With r²SCAN+rVV10, we obtain for gallium and lanthanum co-doped AlN, hexagonal BN-like polymorph with planarity enforced, 16.7% and 16.7% of cation sites respectively (cell and ions relaxed to zero stress, single Al32Ga8La8N48 SQS cell) an effective coordination of N atoms of 3.6 and a mean bond length around N of 1.963 Å.
With LAK on r²SCAN geometries, we obtain for an O atom (neighbours Zn at 1.84 Å (which has 3 O), Zn at 1.89 Å (4 O), In at 2.07 Å (5 O); 2.65 Å from the defect) at an O vacancy (charge 0; the missing O was bonded to 3 In and 1 Zn; nearest metals In at 1.8 Å, In at 2.1 Å, Zn at 2.4 Å, In at 2.4 Å and Ga at 2.9 Å) in amorphous In-Ga-Zn oxide (In:Ga:Zn = 3:1:1) (remark: such values missed their lab check; a learned potential made the glass) a ¹⁷O quadrupole coupling constant (C_Q) of 4.72 MHz and a ηQ of 0.15.
With ωB97X-D3(BJ), we obtain for the first-order saddle point on the gas-phase addition pathway from OsO4 + HI to OsO3(OH)I (singlet-state reaction) a length of the H-I bond being cleaved of 1.90 Å, a breaking-bond H-I MBO of 0.52, a r(Os–I) for the bond being formed of 3.18 Å, a Mayer bond order of the forming Os-I bond of 0.43, a r(H–O) for the bond being formed of 1.19 Å and a Mayer bond order of the forming H-O bond of 0.46.
With r²SCAN+rVV10, we obtain for a surface O atom (bonded to H and Hf, and to Sn of the adsorbate; 0.1 Å below the adsorbate-free surface's top heavy atom; one of 2 alike) beside the adsorbed product of the step O-H* + Sn(NMe2)4 → O-Sn(NMe2)3* + HNMe2 on hydroxylated m-HfO2(-111) with 2.3 terminal OH, 2.3 bridging OH and 2.3 H2O per nm² (0.76 nm⁻² coverage) (remark: the product may have lower forms) an oxygen–hydrogen bond length of 0.96 Å, an oxygen–hafnium bond length of 2.14 Å and a length of the O-Sn bond to the adsorbed species of 2.12 Å.
Calculations on a surface Al atom (bonded to 3 O, and to F of the adsorbate; 1.7 Å below the adsorbate-free surface's top heavy atom) beside reacted HF (split into F (on Al) and H2O (with OH from the slab, with no bond to the surface)) on hydroxyl-covered α-Al2O3(0001) bearing 5.1 bridging and 5.1 terminal OH per nm² (0.73 nm⁻² coverage) with r²SCAN+rVV10 (remark: other products may be lower) yield a shortest Al-O bond distance of 1.73 Å, a distance from Al to its farthest bonded O neighbor of 1.83 Å and a length of the Al-F bond to the adsorbed species of 1.68 Å.
Calculations on W-site Be in monoclinic O3 W1 [#14] with r²SCAN (remark: this charge state isn't settled) yield a beryllium Bader net charge at a total defect charge of +2 of 1.77 e, a beryllium Bader net charge at a total defect charge of +1 of 1.77 e and a beryllium Bader net charge at a total defect charge of -4 of 1.80 e.
Calculations on an O atom (neighbours Zn at 1.97 Å (which has 4 O), Ga at 1.99 Å (4 O), Zn at 2.02 Å (4 O), Zn at 2.03 Å (4 O); 3.78 Å from the defect) at an O vacancy with one H 4.0 Å away (charge -1; as H on metal; the missing O was bonded to 1 Ga and 2 Zn; the metals nearest to the vacant site are Zn at 1.4 Å, Zn at 1.7 Å, Ga at 2.1 Å, Ga at 3.1 Å and Zn at 3.2 Å) in gallium zinc oxide (amorphous, 1 Ga per 2 Zn) with HSE06 on r²SCAN geometries (remark: such values missed their lab check; a learned potential made the glass; metals trap two of the electrons, and in HSE06 such forms are almost never as stable as charge +1) yield a ¹⁷O quadrupole coupling constant (C_Q) of 2.06 MHz and a ηQ of 0.70.
Calculations on an O atom (bonded to 1 Ga and 3 Zn; 2.91 Å from the defect) (the lower in coupling of 2 such) at interstitial H (charge -1; as a hydroxyl; nearest metals Ga at 2.2 Å, Ga at 2.5 Å, Zn at 2.6 Å, Zn at 2.6 Å and Zn at 2.9 Å) in gallium zinc oxide (amorphous, 1 Ga per 5 Zn) with HSE06 on r²SCAN geometries (remark: such values missed their lab check; a learned potential made the glass; it may ionize in a larger cell; metals trap two of the electrons, and in HSE06 such forms are almost never as stable as charge +1) yield a ¹⁷O quadrupole coupling constant (C_Q) of -3.91 MHz.
Calculations on a pair made of Si-site vanadium and a C monovacancy in 4H-SiC (4H polytype, charge -2, spin 1/2, on the hexagonal site of C and the quasi-cubic site of Si, about Cs symmetry, nucleus: Si with 3 C at 1.92 to 1.96 Å and 1 V at 2.58 Å, 2.58 Å from the atom with the most spin, mean of 2 alike) with HSE06 yield a spin density integrated over the atom's Voronoi cell of -0.048 electrons, an atomic s spin population ρs (PAW sphere) of -0.011 electrons and a p-projected spin magnetization within the atom's PAW sphere of -0.019 electrons.
With HSE06 ΔSCF on r²SCAN+rVV10 geometries, we obtain for an O atom (bonded to C, and to Al of the surface; O-C 1.30 Å, O-surface Al 1.90 Å) of intact adsorbed CoCp(CO)2 on bare, unpassivated (10-10) AlN (1.08 nm⁻² coverage) (remark: its lab check passed, but had no case like this) an O 1s core-level binding energy (CLBE, from the surface's pre-adsorption vacuum level, aligned to one measured peak) of 537.04 eV.
Calculations on an O atom (bonded to 2 Ga and 1 Zn; 2.61 Å from the defect) at an O vacancy holding one H (charge -1; as H on metal; the missing O was bonded to 3 Ga; nearest metals Ga at 1.6 Å, Ga at 1.7 Å, Ga at 2.2 Å, Zn at 3.3 Å and Ga at 3.5 Å) in gallium zinc oxide (amorphous, 2 Ga per 1 Zn) with r²SCAN (remark: such values missed their lab check; a learned potential made the glass; metals trap two of the electrons) yield a ¹⁷O quadrupole coupling constant (C_Q) of 5.66 MHz and a ηQ of 0.17.
With PBEsol ΔSCF on HSE06 geometries, we obtain for a C atom (bonded to 4 Si at 1.78 to 1.87 Å; 2.7 Å from the defect's centre; 1.6 Å into the 4H-SiC from the interface at the Si face (0001) of 4H-SiC) at interstitial H (charge +1; 1.1 Å into the amorphous SiO2 from the interface at the Si face (0001) of 4H-SiC) in a stack of nitrided SiO2/4H-SiC (polar faces) (remark: atoms' shifts narrowly missed their lab check; one small model of the interface) a shift in the carbon 1s core-electron binding energy from its mean inside the pristine 4H-SiC of 0.24 eV, a C 1s initial-state shift with respect to the average binding energy in the interior of the 4H-SiC without the defect of 0.18 eV and a total minus initial-state C 1s core-level shift, both referenced to the mean line inside defect-free 4H-SiC of 0.06 eV.
Calculations on the reaction O-SiH3* + AcOH → O-SiH2(OAc)* + H2 (co-reactant's ligand exchange; following O-H* + SiH3(NiPr2) → O-SiH3* + HNiPr2; the grafted Si is bonded to one O of the surface) on SiO2(101) (α-cristobalite, 4.9 single silanols/nm²) (1.63 nm² surface cell) with transition-state theory on rev-vdW-DF2//r²SCAN+rVV10 (remark: r2SCAN+rVV10 missed its lab check on barriers) yield a decadic logarithm of the rate of passage over the barrier (s⁻¹ per empty site) starting from gas at 1 Torr and 100 °C of -3.8, a decadic logarithm of the rate of passage over the barrier (s⁻¹ per empty site) starting from gas at 1 Torr and 200 °C of -3.1, a decadic logarithm of the rate of passage over the barrier (s⁻¹ per empty site) starting from gas at 1 Torr and 300 °C of -2.6, a decadic logarithm of the rate of passage over the barrier (s⁻¹ per empty site) starting from gas at 1 Torr and 400 °C of -2.3, a common logarithm of the rate coefficient in s⁻¹ for reaction from the adsorbed state at T = 100 °C of -2.1 and a common logarithm of the rate coefficient in s⁻¹ for reaction from the adsorbed state at T = 200 °C of 0.7.
Calculations on Cd-site Sb in zinc-blende CdTe [#216] (under the most favourable growth conditions for the dopant, Δμ_Sb = 0 eV and Δμ_Cd = -0.81 eV relative to the elemental phases) with r²SCAN+rVV10 with HSE06 band edges (remark: not checked against measurements) yield an E_f(q = +2, EF = E_VBM) of 0.32 eV, an E_f(q = +1, EF = E_VBM) of 0.36 eV, an E_f(q = -1, EF = E_VBM) of 3.30 eV, an E_f(q = -2, EF = E_VBM) of 5.16 eV and a formation energy (EF = Eg/2) of 1.14 eV.
Calculations on an interstitial O2 molecule in a-InZnO with In:Zn = 1:1 (mean over sites beside voids) with HSE06 (relaxed in HSE06) (remark: a learned potential made the glass; not checked against measurements, and a related check on crystals missed) yield an Ec − ε(-2/0) of 0.42 eV.
With rev-vdW-DF2, we obtain for the reaction Ir(EtCp)(chd)* → Ir(cyclo[CH2CHCHCHCHCH])(EtCp)* + H* on Ir(111) precovered with 5.6 NH per nm² (1.61 nm² cell, chd: 1,3-cyclohexadiene) (remark: counts from the reactant's rearranged layer; the search may have missed a lower arrangement of the layer) a transition-state C–H bond length for the bond being broken of 1.99 Å, a TS imaginary mode frequency with a frozen slab (absolute value) of 263 cm^-1, a transition-state net Bader charge of the adsorbate of 0.34 e and a ΔE_ZPE‡ for the forward reaction of -0.13 eV.
Calculations on Ni(CH2CHCH2)Cp adsorbed on Ni-terminated δ-Ni2Si(100) (axes b < a < c) precovered with 13.4 Si per nm² (1.05 nm² surface supercell) with RPBE//rev-vdW-DF2 (remark: the same calculation in rev-vdW-DF2 missed its lab check on clean surfaces; it binds differently on the clean surface) yield a ΔE_ads relative to the clean surface (positive = weaker adsorption) of 0.32 eV.
Calculations on an O atom (bonded to 3 In and 1 Zn; 3.17 Å from the defect) at an O vacancy (charge 0; the missing O was bonded to 3 In and 1 Zn; nearest metals In at 1.6 Å, Zn at 1.8 Å, In at 2.0 Å, In at 2.9 Å and In at 3.7 Å) in amorphous In-Zn oxide (In:Zn = 2:1) with HSE06 on r²SCAN geometries (remark: such values missed their lab check; a learned potential made the glass; includes a lasting rearrangement of the glass) yield a ¹⁷O quadrupole coupling constant (C_Q) of -2.29 MHz.
Calculations on the aqueous-phase reaction in which HO2⁻ oxidizes the Ge-Ge bond of the germanium model cluster GeH2(GeH3)-GeH3 (oxidation in a single concerted step, etchant 1 M, no additional explicit water) with LC-ωPBE-D3(BJ)/SMD//B3LYP-D4 (remark: this method missed its lab check; with so few waters the barrier may be far off; ωB97M-V's barriers for Ge and SiGe are far above those from measured etch rates) yield a largest free energy barrier at 25 °C measured from the reactants or any preceding minimum of 114.8 kJ mol⁻¹ and a base-10 logarithm of the per-bond Eyring rate in s⁻¹ at 25 °C and an etchant concentration of 1 mol L⁻¹ of -7.3.
Calculations on Cl interstitial in amorphous In-Ga-O (In:Ga = 1:2) (Fermi energy at EC, chemical potential set by ½Cl2) with HSE06 (remark: a learned potential made the glass; not checked against measurements) yield a standard deviation of the formation energy over sites, charge state -1 of 0.13 eV.
Calculations on the recoil ejection of H from the surface of Si(110)–H (one H per top Si atom) modified by 4.8 nm⁻² of added H (4.049 eV primary knock-on atom H in the topmost position, 1 H–Si bond to the slab, directed along the normal toward vacuum, 1.25 nm² cell, 0 K, one simulation) with r²SCAN molecular dynamics yield an outward z-displacement of H at time 2.03 fs of 0.53 Å, an outward z-displacement of H at time 4.65 fs of 1.05 Å, an outward z-displacement of H at time 8.5 fs of 1.56 Å and an outward z-displacement of H at time 13.92 fs of 2.05 Å.
With RPBE//r²SCAN+rVV10, we obtain for the etch step *NiBr + *Br → NiBr2(g) (the Ni is an adatom, and takes Br from the terrace) on (111) surface of nickel carrying 4.8 Br per nm² on the terrace (surface unit cell of 0.83 nm²) (remark: not checked against measurements; another form of the site takes a further ligand with no barrier; the open-shell product is less sure) a maximum energy climb along the path through desorption, from any state to a later one of 1.45 eV.
Calculations on a neutral Te atom on As's site in clean (110) surface of InAs (surface cell area 1.57 nm²) with RPBE//r²SCAN+rVV10 (remark: r2SCAN+rVV10 missed its lab check; may include the trapping of the dopant's carrier) yield an energy change on moving the atom from the sixth layer to the top layer of -0.55 eV, a total-energy difference E_2nd layer − E_6th layer of -0.09 eV, an E_seg(6→3), negative = favourable of -0.04 eV and a ΔE_seg (L6 → L4), <0 favourable of 0.11 eV.
Calculations on an O atom (bonded to 2 In and 1 Zn; 2.84 Å from the defect) at interstitial H (charge +1; as a hydroxyl; nearest metals In at 2.6 Å, In at 2.6 Å, In at 2.6 Å, In at 2.8 Å and In at 3.4 Å) in amorphous In-Zn oxide (In:Zn = 5:1) with r²SCAN (remark: such values missed their lab check; a learned potential made the glass) yield a ¹⁷O quadrupole coupling constant (C_Q) of 5.13 MHz and a ηQ of 0.40.
With r²SCAN+rVV10, we obtain for a surface Ti atom (bonded to H and 9 Ti, and to N of the adsorbate; 0.1 Å above the adsorbate-free surface's top heavy atom) beside the adsorbed product of the step N2H4 → NHNH2* + H* (N2H4 dissociates at a bond to H) on bare Ti(0001) (coverage 0.84 per nm²) (remark: the product may have lower forms) a titanium–hydrogen bond length of 1.98 Å, a shortest Ti–Ti bond length of 2.80 Å, a longest Ti–Ti bond of 3.01 Å and a length of the Ti-N bond to the adsorbed species of 2.15 Å.
With r²SCAN, we obtain for a pair made of Ga-site Si and P-site Te in zinc-blende GaP (charge 0, C3v symmetry, local vibrational mode: the 3rd highest of 3, mostly of atoms other than the defect's Si, in a phonon gap) a largest single-atom fractional contribution to the mode kinetic energy among the 3 P neighbors 2.29 Å away from the Si of the defect of 0.22, a kinetic energy fraction of the mode localized on the 2nd largest contributor of the 3 P neighbors at 2.29 Å from the defect Si of 0.22, a fraction of the mode's kinetic energy on a P atom 2.29 Å from the defect's Si atom (3rd largest fraction among 3 such atoms) of 0.22 and a mode kinetic energy fraction on the defect Si of 0.05.
With HSE06 on r²SCAN geometries, we obtain for a Ga atom (bonded to 5 O; 2.49 Å from the defect) at an O vacancy with two H 4.2 and 7.2 Å away (charge +2; as one H on metal and a hydroxyl; the missing O was bonded to 3 Ga; the metals nearest to the vacant site are Ga at 1.9 Å, Ga at 2.2 Å, Ga at 2.3 Å, Ga at 3.0 Å and Ga at 3.0 Å) in indium gallium oxide (amorphous, 1 In per 5 Ga) (remark: such values missed their lab check; a learned potential made the glass) a nuclear quadrupole coupling constant C_Q of ⁷¹Ga of -36.0 MHz.
Calculations on borosilicate glass B-O scission by H2F3⁻ (aqueous, cluster model B(OH)F-OSi(OH)3) (plus 3 explicit H2O, etchant conc. 1 M, proceeding associatively) with LC-ωPBE-D3(BJ)/SMD//B3LYP-D4 (remark: this method missed its lab check; no saddle was found, so a constrained structure stands in for it) yield a free energy at 25 °C of the transition state TS2 for B–O cleavage with 2-fold H transfer relative to the reactants at infinite separation of 24.3 kJ mol⁻¹.
Calculations on SiBr2Cl* dissociation to SiBrCl* and Br* on C54-phase TiSi2(131) with mixed Si/Ti termination (indexed with a < b < c) with harmonic transition-state theory on RPBE//rev-vdW-DF2 (remark: the saddle is mainly another motion than the bond's breaking; further bonds break past the saddle) yield a log10(k1/s⁻¹), forward step, T = 200 °C of 7.7, a log10(k1/s⁻¹), forward step, T = 300 °C of 8.5, a log10(k1/s⁻¹), forward step, T = 400 °C of 9.0 and a base-10 logarithm of the per-site reverse rate constant in s⁻¹ at 300 °C and unit coverages of -1.5.
With r²SCAN, we obtain for interstitial O near the interface of amorphous ZrO2 on amorphous SiO2 (0.4 Å into the amorphous ZrO2 from interface 1, bonded to 1 O + 1 Zr at charge +2, bonded to 1 Si + 1 Zr at charge -2) (remark: one site in one model; the glass itself may hold the carrier; includes a wider rearrangement of the stack; not converged with the cell's size; the same calculation in HSE06 missed its lab check) an ε(+1/0) − E_VBM, a-ZrO2 of 0.61 eV and an ε(0/-2) − E_VBM, a-ZrO2 of 0.58 eV.
Calculations on diffusion of interstitial Zn in hexagonal C1 W1 [#187] with RPBE on r²SCAN geometries (remark: not checked against measurements) yield a migration barrier within the (001) plane of 2.78 eV, an upper limit on the migration energy for diffusion in all three dimensions of 5.37 eV and a highest saddle-point energy along the Zn diffusion path relative to bulk Zn of 10.27 eV.
Calculations on a near-interface O vacancy with both H and F added, for a-SiO2 on a-InGaZnO4 (0.3 Å from interface 1 on the amorphous SiO2 side) with r²SCAN (remark: one site in one model; shallow levels aren't counted) yield a stable charge q between the valence and conduction band edges of a-InGaZnO4 of 2 e.